Cd<sub>7</sub>S<sub>2</sub>Se<sub>5</sub> (Immm), Immm-ordered, unlike-pair fraction 43% by DFT-PBE => ΔE relative to the Immm ordered structure (48% unlike pairs) 0.848 meV per atom